First-principles data

GAM run on Pt2Ni2Cu2Al9 (space group P-3m1), Sn atom occupying an Al lattice site (next to 6 Ni), 1 out of 27 finished: density of states within about 0.4 eV of the Fermi level = 0.241 states/eV per atom
LDA run on α-chromium, Co on a lattice site, 12.5% Co doping finished: density of states within about 0.4 eV of the Fermi level = 0.946 states/eV per atom, spin polarisation near the Fermi level = 8.70 %, net spin moment of the cell = 2.325 μB, largest spin moment on one atom = 0.996 μB
r2SCAN run on FePd6Al (space group P4/mmm), neutral Pd-on-Al antisite, 32-atom cell finished: density of states within about 0.4 eV of the Fermi level = 0.755 states/eV per atom, spin polarisation near the Fermi level = -22.75 %, net spin moment of the cell = 18.27 μB, largest spin moment on one atom = 3.566 μB
LDA run on TiCo2NiSi2 (space group Pmn21) finished: density of states within about 0.4 eV of the Fermi level = 0.781 states/eV per atom
r²SCAN+SOC run on Y4Rh3Pt (space group P4/mmm), Al atom occupying a Pt lattice site, 1 out of 4 finished: density of states within about 0.4 eV of the Fermi level = 0.499 states/eV per atom
rVV10 run on PtCoCu2Al4 (space group I4/mmm) finished: density of states within about 0.4 eV of the Fermi level = 0.423 states/eV per atom, highest zone-centre vibration of the computed cell = 348.1 cm⁻¹, energy of mixing from PtCu3Al4 and PtCo3Al4 in the Im-3m structure = -4.148 meV/atom
HSE06 run on ScPtZn (space group P31m) finished: density of states within about 0.4 eV of the Fermi level = 0.547 states/eV per atom
PBEsol run on L21 MnNi2Sb, neutral Ni vacancy, 32-atom supercell finished: density of states within about 0.4 eV of the Fermi level = 0.574 states/eV per atom, spin polarisation near the Fermi level = -11.76 %, net spin moment of the cell = 31.09 μB, largest spin moment on one atom = 3.516 μB
HSE06 run on EuFe4Al8 (space group I4/mmm) finished: density of states within about 0.4 eV of the Fermi level = 0.287 states/eV per atom, spin polarisation near the Fermi level = -17.61 %, largest spin moment on one atom = 6.805 μB
PBEsol run on Sn2Ge3C (space group P3m1), B atom occupying a C lattice site, 1 out of 4 finished: density of states within about 0.4 eV of the Fermi level = 0.133 states/eV per atom
PBEsol run on Mn5Si3 (space group P63/mcm), Fe atom occupying a Mn lattice site (15-fold site), 1 out of 20 finished: density of states within about 0.4 eV of the Fermi level = 1.159 states/eV per atom
optB88-vdW run on Ti3SnH (space group Pm-3m) finished: density of states within about 0.4 eV of the Fermi level = 1.075 states/eV per atom
r2SCAN run on Mn9Si2Ge (space group P-3m1) finished: density of states within about 0.4 eV of the Fermi level = 0.759 states/eV per atom, spin polarisation near the Fermi level = -24.43 %, shear modulus (Hill average) = 85.10 GPa, Young's modulus (Hill average) = 180.1 GPa, largest spin moment on one atom = 3.123 μB, energy of mixing from Mn3Ge and Mn3Si in the Pm-3m structure = 7.898 meV/atom
r2SCAN run on Ti2CoAl2 (space group I4mm), neutral Al vacancy (12-fold site), 25-atom supercell finished: density of states within about 0.4 eV of the Fermi level = 0.861 states/eV per atom
HSE06 run on Mg2Pd9In (space group P4/mmm), neutral Mg vacancy, 24-atom supercell finished: density of states within about 0.4 eV of the Fermi level = 0.643 states/eV per atom
vdW-DF-C09 run on niobium monosulfide (space group P-3m1), Co atom occupying a Nb lattice site, 1 out of 18 finished: density of states within about 0.4 eV of the Fermi level = 0.600 states/eV per atom